We ran LAK on a (11-20) slab of BaAgBi (space group No. 194) (9.8 Å slab) and found that its valence band maximum below the vacuum level is 3.55 eV.
We ran DSH on In_Nb in M-YNbO4 (1 out of 4) and found that its computed energy of the lowest unoccupied state relative to the highest occupied state is 3.739 eV, its total spin moment per cell is 2 μ_B and its maximum local spin moment is 0.752 μ_B.
We ran TM on a (010) slab of HgGa2Se2 (space group No. 12) (7.5 Å slab) and found that its electron affinity (EA) is 3.92 eV.
We ran hybrid DFT (HSE06) on Zn_Si (site 3 of 5) in 15R-SiC (1 out of 35) (remark: doubtful: the moment doesn't fit the electron count, so bands are partly filled on this k-mesh) and found that its computed largest energy gap near the Fermi level is 1.928 eV, its computed energy of the lowest unoccupied state relative to the highest occupied state is 0.000 eV, its total spin moment per cell is 1 μ_B and its maximum local spin moment is 0.277 μ_B. Experiment gives undoped SiC (15R, R3m) a band gap of 3.0 eV (indirect).